First-principles data

When Mn7CrCo4Ge4 [P-43m] is calculated with LDA (VWN) (remark: doubtful), the net moment is 0.69 μB/atom.

We ran BLYP on a neutral silicon antisite on the nickel site in IrNiSi [P4/nmm, #129] (24-atom cell) and found that its density of states within about 0.4 eV of the Fermi level is 0.582 states/eV per atom.

We ran r2SCAN on the (11-20) surface of Cr2InCl6 [P-31m] (6.2 Å film) and found that its electron affinity is 5.38 eV.

We ran PBEsol on Cu2Sb-type MnAlGe(100) surface (5.8 Å film) and found that its surface energy is 1.69 J/m2.

We ran r2SCAN on Zr₂Co₂Ga [C2/m, #12] and found that its density of states within about 0.4 eV of the Fermi level is 0.888 states/eV per atom.

When nitrogen incorporated on the carbon sublattice in Ti₄Sn₂CP [P3̄m1, #164] (1 in 4) is calculated with PBEsol, the density of states within about 0.4 eV of the Fermi level is 0.613 states/eV per atom.

When TaWCo₃ [Cc, #9] is calculated with r2SCAN, the volume is 12.7 Å³/atom.

When germanium incorporated on the arsenic sublattice in Cu₃AsTe₄ [I4̄2m, #121] (1 in 4) is calculated with HSE12, the density of states within about 0.4 eV of the Fermi level is 0.188 states/eV per atom.